First-principles data

According to HSE06, AcAg2BSe3S in P1 (remark: doubtful) has a computed band gap E_g of 1.20 eV.